We ran DFT-r2SCAN on TiSi (space group Pm3̄m) and found that its density of states within about 0.2 eV of the Fermi level is 1.416 states/eV per atom and its mean Fermi velocity is 2.649 10⁵ m/s.

When HfTa₂TiO₈ (space group P2/m) (at 7.5 GPa) is calculated with DFT-r2SCAN, the longest distance from Hf to its first shell of neighbours is 2.064 Å and the change in volume is -3.097 %.